Simulation summary

According to DFT (r2SCAN), Va_{Cu}^{×} in Pd2CuSn (No. 123) (32-site supercell, all Δμ = 0 relative to the elemental phases) has a ΔEf of 0.31 eV.